Simulation summary

β-MgAgSb, cell and coordinates from the r²SCAN meta-GGA by LAK → product of bulk resistivity and electron mean free path for current along a, with constant mean free path 56.4 ×10⁻¹⁶ Ω m², ρλ along the c axis at constant λ 64.6 ×10⁻¹⁶ Ω m², resistivity times electron mean free path (same λ for all states, from the directional mean of the conductivity) 58.9 ×10⁻¹⁶ Ω m²
a-InGaZnO (In:Ga:Zn = 1:3:6), Zn atom (bonded to 4 O; 3.94 Å from the defect) at an O vacancy holding one H (charge +1; as H on metal; the missing O was bonded to 1 In, 2 Ga and 1 Zn; nearest metals Ga at 1.8 Å, Zn at 1.9 Å, In at 2.6 Å, Ga at 2.9 Å and Ga at 3.3 Å) by LAK on r2SCAN geometries (remark: such values missed their lab check; a learned potential made the glass; includes a lasting rearrangement of the glass) → ⁶⁷Zn NQCC (C_Q) -28.1 MHz